crystal  space group  theory  K_0 [GPa]
PbAuNi₂  Fm3̄m, cubic  PBEsol  151
BaLuO6Cl  P312  PBEsol  89
BiPb₂Cd₂As₃  C2, monoclinic  PBEsol  39
CuIr₂La₂  Immm, orthorhombic  PBEsol  119